Computed values

r²SCAN run on ZrV6Ge6 in P6/mmm finished: imaginary part of the interband dielectric function at 3 eV = 15, imaginary part of the interband dielectric function at 5 eV = 15
r²SCAN+rVV10 run on La3Se5 in P6_3/mcm finished: imaginary part of the interband dielectric function at 3 eV = 5.8, imaginary part of the interband dielectric function at 5 eV = 11
r²SCAN run on Mg4ZrAg in P4/mmm finished: imaginary part of the interband dielectric function at 0.5 eV = 62, imaginary part of the interband dielectric function at 0.75 eV = 51, imaginary part of the interband dielectric function at 1 eV = 46, imaginary part of the interband dielectric function at 1.25 eV = 28, imaginary part of the interband dielectric function at 1.5 eV = 23, imaginary part of the interband dielectric function at 2 eV = 26
r²SCAN run on Ca2Cu2Ag in P4/mbm finished: imaginary part of the interband dielectric function at 3 eV = 4.1, imaginary part of the interband dielectric function at 5 eV = 2.7
r²SCAN run on Sc6Cu5Zn in Cmmm finished: imaginary part of the interband dielectric function at 0.5 eV = 77, imaginary part of the interband dielectric function at 0.75 eV = 29, imaginary part of the interband dielectric function at 1 eV = 11, imaginary part of the interband dielectric function at 1.25 eV = 9.3, imaginary part of the interband dielectric function at 1.5 eV = 7.4, imaginary part of the interband dielectric function at 2 eV = 7.5
r²SCAN+rVV10 run on La6CP2Se3 in C2/m finished: imaginary part of the interband dielectric function at 3 eV = 5.0, imaginary part of the interband dielectric function at 5 eV = 8.1
r²SCAN run on BaCaPt2Sn4 in Amm2 finished: imaginary part of the interband dielectric function at 3 eV = 13, imaginary part of the interband dielectric function at 5 eV = 6.8
r²SCAN run on SmRu4B4 in I4_1/acd finished: imaginary part of the interband dielectric function at 0.5 eV = 38, imaginary part of the interband dielectric function at 0.75 eV = 23, imaginary part of the interband dielectric function at 1 eV = 28, imaginary part of the interband dielectric function at 1.25 eV = 35, imaginary part of the interband dielectric function at 1.5 eV = 32, imaginary part of the interband dielectric function at 2 eV = 28
r²SCAN run on V2WOs in Fm-3m finished: imaginary part of the interband dielectric function at 0.5 eV = 226, imaginary part of the interband dielectric function at 0.75 eV = 89, imaginary part of the interband dielectric function at 1 eV = 49, imaginary part of the interband dielectric function at 1.25 eV = 37, imaginary part of the interband dielectric function at 1.5 eV = 33, imaginary part of the interband dielectric function at 2 eV = 29
r²SCAN+rVV10 run on HgBiAs in R3m finished: imaginary part of the interband dielectric function at 3 eV = 22, imaginary part of the interband dielectric function at 5 eV = 5.5
r²SCAN run on SrMgAu in P4/nmm finished: imaginary part of the interband dielectric function at 0.5 eV = 59, imaginary part of the interband dielectric function at 0.75 eV = 22, imaginary part of the interband dielectric function at 1 eV = 15, imaginary part of the interband dielectric function at 1.25 eV = 20, imaginary part of the interband dielectric function at 1.5 eV = 20, imaginary part of the interband dielectric function at 2 eV = 13
r²SCAN run on Ti3SnO in Cmcm finished: imaginary part of the interband dielectric function at 3 eV = 13, imaginary part of the interband dielectric function at 5 eV = 8.1
r²SCAN run on D024 TiPd3 finished: imaginary part of the interband dielectric function at 3 eV = 26, imaginary part of the interband dielectric function at 5 eV = 6.2
r²SCAN run on Ti4C2SbAs in P-6m2 finished: imaginary part of the interband dielectric function at 3 eV = 14, imaginary part of the interband dielectric function at 5 eV = 12
r²SCAN run on CoPtBe2 in Fm-3m finished: imaginary part of the interband dielectric function at 0.5 eV = 22, imaginary part of the interband dielectric function at 0.75 eV = 32, imaginary part of the interband dielectric function at 1 eV = 26, imaginary part of the interband dielectric function at 1.25 eV = 23, imaginary part of the interband dielectric function at 1.5 eV = 24, imaginary part of the interband dielectric function at 2 eV = 28
r²SCAN run on LuNiGa4 in Cmcm finished: imaginary part of the interband dielectric function at 0.5 eV = 69, imaginary part of the interband dielectric function at 0.75 eV = 55, imaginary part of the interband dielectric function at 1 eV = 38, imaginary part of the interband dielectric function at 1.25 eV = 33, imaginary part of the interband dielectric function at 1.5 eV = 35, imaginary part of the interband dielectric function at 2 eV = 29
r²SCAN+rVV10 run on Sr8P5Se in I-4 finished: imaginary part of the interband dielectric function at 0.5 eV = 11, imaginary part of the interband dielectric function at 0.75 eV = 6.0, imaginary part of the interband dielectric function at 1 eV = 2.0, imaginary part of the interband dielectric function at 1.25 eV = 0.49, imaginary part of the interband dielectric function at 1.5 eV = 0.27, imaginary part of the interband dielectric function at 2 eV = 0.09
r²SCAN run on Nb2Pt9Ag in P4/mmm finished: imaginary part of the interband dielectric function at 0.5 eV = 31, imaginary part of the interband dielectric function at 0.75 eV = 36, imaginary part of the interband dielectric function at 1 eV = 53, imaginary part of the interband dielectric function at 1.25 eV = 49, imaginary part of the interband dielectric function at 1.5 eV = 44, imaginary part of the interband dielectric function at 2 eV = 36
r²SCAN run on ScRhCuSn in F-43m finished: imaginary part of the interband dielectric function at 3 eV = 11, imaginary part of the interband dielectric function at 5 eV = 10
r²SCAN run on VRh6Sb in P4/mmm finished: imaginary part of the interband dielectric function at 3 eV = 20, imaginary part of the interband dielectric function at 5 eV = 6.7
r²SCAN run on Ru2GeAs in Pmc2_1 finished: imaginary part of the interband dielectric function at 3 eV = 17, imaginary part of the interband dielectric function at 5 eV = 14
r²SCAN run on HfTaMnRu in P4mm finished: imaginary part of the interband dielectric function at 3 eV = 28, imaginary part of the interband dielectric function at 5 eV = 14
r²SCAN run on TaVB3 in Cmcm finished: imaginary part of the interband dielectric function at 3 eV = 14, imaginary part of the interband dielectric function at 5 eV = 10
r²SCAN+rVV10 run on C24H24Cl6Sb in P-1 finished: imaginary part of the interband dielectric function at 0.5 eV = 0.00, imaginary part of the interband dielectric function at 0.75 eV = 0.01, imaginary part of the interband dielectric function at 1 eV = 0.04, imaginary part of the interband dielectric function at 1.25 eV = 0.02, imaginary part of the interband dielectric function at 1.5 eV = 0.05, imaginary part of the interband dielectric function at 2 eV = 2.6